Compound  Symmetry  System  Functional  Average electron effective mass [m_e]
TlBeBr₃  C2/m  -  GAM  0.54
InSiS₃  C2/m  freestanding sheet, layer number N = 1  PBEsol+D3(BJ)  0.47
Cd₃Mg₂SSe₄  R3m  -  TASK  0.21
chalcopyrite BeCN₂  -  -  SG4  0.38